Computed values

1. rubidium barium thorium oxide Rb<sub>2</sub>BaThO<sub>4</sub> (space group P2/m): r2SCAN meta-GGA energy spacing of the two uppermost valence bands 0.17 eV